DFT results

[DFT (r2SCAN)] hcp tin, (10-10) surface, 11.7 Å thick layer (remark: doubtful: it includes the strain energy of another functional's geometry): γ_surf = 0.29 J m-2; vs experiment: Sn (I41/amd): mean surface energy = 0.685 J/m² (in Sn vapour, wire stretching)
[PBEsol+DMFT] VReMoO8 in P3m1: largest lasting magnetic moment of any d shell in the paramagnetic regime = 1.796 μB, maximum equal-time d-shell moment = 2.099 μB
[MACE-MPA-0 (machine-learned potential)] Pt2NiAg in P4/mmm: incompressibility = 168 GPa
[hybrid DFT (HSE06)] Pd6AgBi in P4/mmm: density of states within about 0.4 eV of the Fermi energy = 0.494 states/eV per atom
[optB88-vdW] BaSr2Zn, (110) film, about 8 Å thick (on the ordered crystal's own axes), with La for the outermost Ba: work function = 1.51 eV
[hybrid DFT (HSE06)] CoPt2Ni3 in Cm, (010) surface, 5.3 Å thick layer (remark: doubtful: the cells may differ in a second way, such as a distortion that only some of them made, so their differences needn't come from the stated change): work function = 4.56 eV
[hybrid DFT (HSE06)] ZrNi2Cu in I4/mmm, (100) surface, 5.7 Å thick layer: density of states within about 0.2 eV of the Fermi energy = 0.698 states/eV per atom
[hybrid DFT (HSE06)] D019 WIr3, point defect Lu(W), sublattice concentration 1/6: density of states within about 0.4 eV of the Fermi energy = 0.351 states/eV per atom
[DFT (r2SCAN)] CaSiO3 in Cmcm: incompressibility = 212 GPa; vs experiment: CaSiO3 (perovskite, Pm-3m): bulk modulus = 232 GPa (X-ray diffraction compression)
[DFT (LDA)] CuAl4 in I4/mmm, (110) surface, 4.0 Å film: work function = 4.58 eV
[WC] La2ZnO4 in P-1, Se substituting for O (site 4 of 4), 1 in 16 (remark: doubtful: it includes the strain energy of another functional's geometry): energy of substitution = 2.59 eV
[MACE-MPA-0 (machine-learned potential)] Ti3Ir2NiGa3 in P-62m, (10-10) surface, 18.4 Å thick layer: γ_surf = 2.12 J m-2